Simulation summary

## SiC, P_Si in a sheet, 6.25% P substitution
WC results
ionization energy: 3.1 eV

## LaAl₃S₆ in R3
OFR2 results
volume: 19 Å3/atom

## D022 TaPd3 in I4/mmm, Cd substituting for Pd (site 2 of 2), 1 in 27
r²SCAN+D3(BJ)+SOC results
average DOS within approximately ±0.4 eV of the Fermi level: 0.389 states/eV per atom

## La₂Cu₃Ge in Fmmm, V_Ge×, 36-atom simulation cell
DFT (r2SCAN) results
average DOS within approximately ±0.4 eV of the Fermi level: 0.641 states/eV per atom

## Ga6P3As2Sb in Pm, neutral As vacancy (site 2 of 2), 24-atom cell
hybrid DFT (HSE06) results
theoretical energy gap between occupied and unoccupied states: 0.000 eV

## Hf₂SnSe₆, vanadium atom occupying a Sn lattice site in a sheet, 1/4 substitution
DFT (PBEsol) results
substitution energy E_sub: -0.9 eV

## Pb₆CdSnS₈ in P2/m
hybrid DFT (HSE06) results
theoretical width of the largest electronic gap close to EF: 0.512 eV
theoretical energy gap between occupied and unoccupied states: 0.512 eV

## EuAl₂Ge₂ in P3̄m1, (112̄0) surface, film thickness 4.2 Å
DFT (r2SCAN) results
E_vac − E_CBM: 3.6 eV

## WRh2 in I41/amd, (001) surface, 22.9 Å film
hybrid DFT (HSE06) results
average DOS within approximately ±0.2 eV of the Fermi level: 0.522 states/eV per atom

## Pb₇SnS₈ in I4/mmm, Sb_Pb (site 1 of 2), 1/14 substitution
hybrid DFT (HSE06) results
theoretical width of the largest electronic gap close to EF: 0.660 eV
theoretical energy gap between occupied and unoccupied states: 0.000 eV

## Co2Cu5 in C2/m, (001) surface, 7.6 Å film
DFT (PBEsol) results
WF: 4.6 eV

## GeSi₂O₆ in C2/c, (010) surface, film thickness 11.1 Å
vdW-DF3-opt1 results
remark: doubtful: it includes the strain energy of another functional's geometry
surface formation energy: 1.9 J/m²

## alpha-Sn in Fd-3m, Fe substituting for Sn, 3.12% Fe
DFT (r2SCAN) results
average DOS within approximately ±0.4 eV of the Fermi level: 0.175 states/eV per atom
maximum spin magnetic moment on a single atom: 3.438 μ_B

## Hf2ZrTiN4 in P4/mmm, B substituting for N (next to 4 Hf and 2 Zr), 1 in 16
DFT (PBEsol) results
average DOS within approximately ±0.4 eV of the Fermi level: 0.374 states/eV per atom

## Mo₂C in P3̄1m, (101̄0) surface, film thickness 4.5 Å
DFT (r2SCAN) results
surface formation energy: 3.2 J/m²

## Sc₈Te in P6̄2m
r²SCAN+SOC results
average DOS within approximately ±0.2 eV of the Fermi level: 0.983 states/eV per atom

## Na₆AsPS₈ in Pm
DFT (LDA) results
remark: doubtful
electron effective mass: 0.65 m_0

## WMoNi₂ in P4/mmm, Zr_W, 1/8 substitution
hybrid DFT (HSE06) results
remark: doubtful: it includes the strain energy of another functional's geometry
substitution energy E_sub: -1.0 eV

## Li₂HgBr₄ in I4̄2m, Hg_Li×, 35-atom supercell, elemental reference states
DFT (r2SCAN) results
defect formation enthalpy ΔHf: 3.6 eV

## MgZrPd₂, (110)-oriented film, around 9 Å in thickness
optB86b-vdW results
WF: 4.1 eV

## Pd₃In in P6₃/mmc
DFT (PBEsol) results
average DOS within approximately ±0.4 eV of the Fermi level: 0.846 states/eV per atom

## CdIn₂SnAs₄ in I4̄2m, Pb_Sn, 1/4 substitution
DFT (r2SCAN) results
cell length a: 6.148 Å
c-axis length: 12.14 Å
mean dopant–neighbour distance over the 4 closest atoms: 2.707 Å
change in cell volume per atom: 0.711 %

## TlTaF₆ in R3̄m, (112̄0) surface, film thickness 3.9 Å
DFT (r2SCAN) results
ionization energy: 9.0 eV

## In₂GaTeSe₂, two-dimensional (2D) nanosheet
DFT (PBEsol) results
remark: doubtful
ionization energy: 5.4 eV

## KScRu2O6 in Imm2, (100) surface, 8.4 Å film
DFT (r2SCAN) results
average DOS within approximately ±0.2 eV of the Fermi level: 0.205 states/eV per atom
spin polarisation near the Fermi level: -98.55 %
maximum spin magnetic moment on a single atom: 1.184 μ_B

## Sc₇InN₈ in Pmmm
DFT (r2SCAN) results
cell length a: 3.199 Å
unit-cell parameter b: 4.520 Å
c-axis length: 12.77 Å

## Ga₆AlSb₇ in Imm2, In_Ga (site 2 of 3), 1/12 substitution
revM11 results
theoretical width of the largest electronic gap close to EF: 4.559 eV
theoretical energy gap between occupied and unoccupied states: 4.559 eV

## AlB2-type ScB2 in P6/mmm, O substituting for B, 1 in 16
DFT (r2SCAN) results
average DOS within approximately ±0.4 eV of the Fermi level: 0.250 states/eV per atom

## LaYGeSe in R3m, (112̄0) surface, film thickness 8.4 Å
HSE12s results
E_vac − E_CBM: 3.5 eV

## W4C3 in R-3m, (11-20) surface, 7.5 Å film
DFT (r2SCAN) results
WF: 4.6 eV

## ZnCN₂ in R3̄m
DFT (PBEsol) results
G_Hill: 33.00 GPa
Young's modulus (Voigt–Reuss–Hill average): 90.89 GPa
elastic stiffness coefficient c11: 157.8 GPa
elastic stiffness coefficient c12: 70.64 GPa
elastic stiffness coefficient c13: 86.51 GPa

## Cd2Zn3Se5 in R3m, (11-20) surface, 8.2 Å film
hybrid DFT (HSE06) results
mean nearest-neighbour (NN) spacing: 2.459 Å
distance between the top and bottom atomic planes of the slab: 6.952 Å
shortest nearest-neighbor distance: 2.397 Å